{"formula": "trigonal WNbTiN₃", "sg": "P3m1", "case": "neutral Ti on the W site, 24-atom simulation cell", "xc": "r2SCAN meta-GGA", "avg. 1NN radial relaxation around the defect (+ outward, − inward) [Å]": 0.009, "largest displacement of a host atom [Å]": 0.023}
{"formula": "orthorhombic Pd₂Co₇Fe₃", "sg": "Pmmm", "case": "neutral H interstitial, 36-atom simulation cell", "xc": "r2SCAN meta-GGA", "density of electronic states g(E) within roughly 0.4 eV on either side of the Fermi level [states/eV per atom]": 0.718, "spin polarisation of the electronic states near the Fermi level [%]": -64.15, "net μ_spin per cell [Bohr magnetons]": 65.9}
{"formula": "CdNaRbO₂", "case": "thin (001)-oriented layer, thickness: approx. 7 Å, indexing: ordered cell, substitution: Cs for outermost Rb", "xc": "DFT (PBEsol)", "avg. NN distance rNN [Å]": 2.258, "geometric thickness (center to center of the outermost atoms) [Å]": 6.313, "substituent–host NN distance in the slab [Å]": 2.842}
{"formula": "(101̄0) hexagonal AlCo₅ surface", "sg": "P6̄2m", "case": "3.7 Å thick film", "xc": "DFT (PBEsol)", "density of electronic states g(E) within roughly 0.2 eV on either side of the Fermi level [states/eV per atom]": 1.054, "spin polarisation of the electronic states near the Fermi level [%]": -60.67, "maximum atom-resolved spin moment [Bohr magnetons]": 1.691}